First-principles data

[r²SCAN+rVV10] bare Ru(0001), surface Ru atom (bonded to H and 9 Ru; level with the adsorbate-free surface's top heavy atom; one of 6 alike) beside reacted PH3 (split into P (on Ru) and 3 × H (on Ru)), coverage 0.99 per nm² (remark: other products may be lower): bond length Ru-H = 1.92 Å, shortest bond length Ru-Ru = 2.59 Å, longest bond length Ru-Ru = 2.72 Å